Computed values

Cs4Na2Li2TeSe3 in Fmm2, under 1.5 GPa pressure / HSE / lowest optical phonon at the zone centre (negative if imaginary) 45.08 cm⁻¹
SnGe8Si3 in P3m1 / r²SCAN / formation energy 0.06 eV per atom